Simulation summary

| compound | symmetry | case | theory | remark | classical hole capture barrier at charge -1 from the configuration coordinate diagram [eV] | nonradiative hole capture barrier in the Marcus approximation, charge state -1 before capture [eV] |
|---|---|---|---|---|---|---|
| zinc telluride (ZnTe) | F-43m | Zn-site Cu (CuZn), net spin moment: 1 μB for charge 0, 0 μB for charge -1 | HISS | from an extrapolated curve; such barriers missed their lab check, and real ones can be far lower | 0.04 | 0.03 |